First-principles data

Task: estimate the AM05 result for lutetium tantalate [P2<sub>1</sub>] (remark: doubtful).
Answer: mean electron mass 2.02 m_e

Q: What does DFT (r2SCAN) give for LiCaSb [P4/nmm] (remark: doubtful)?
A: The mean electron mass is 0.22 m_e.

Q: What does DFT-PBE give for Mo [Im-3m]?
A: The bulk modulus is 261 GPa.
Experiment gives it a bulk modulus of 271 GPa.

Task: estimate the PET-OMat-S (machine-learned potential) result for TlAlTi2S6 [Pmm2] (remark: doubtful: it relaxed to a cell whose proportions differ from the given one's by over 8%).
Answer: volume 27 Å³/atom